First-principles data

SrO:Ba (rock salt, 8 Ba_Sr in 16 f.u.), one quasi-random cell, stress-free by r2SCAN+rVV10 (remark: not checked against measurements) => total energy minus that of 0.5 rock-salt SrO + 0.5 rock-salt BaO 60.5 meV per formula unit